DFT results

Formula, System, Functional, Result
solid Zr(C7H13N2)2(NEt2)2 (C7H13N2 has SMILES CN=C(C)C=C(C)[N-]C), "molecular crystal, space group P21/c, Z = 4 in the primitive cell", rev-vdW-DF2, average length of the Zr–N bonds 2.227 angstrom; shortest non-bonded C...H distance between molecules 2.70 angstrom; closest intermolecular H···H contact 2.14 angstrom; closest intermolecular C···C contact 3.48 angstrom
solid Zr2(NMe2)8, "molecular solid, C2/c, 2 f.u. per primitive cell, assumed isostructural with the hafnium analogue", rev-vdW-DF2, average length of the Zr–N bonds 2.182 angstrom; mean bridged Zr-Zr distance 3.550 Å; shortest non-bonded C...H distance between molecules 2.88 angstrom; closest intermolecular H···H contact 2.35 angstrom; closest intermolecular C···C contact 3.52 angstrom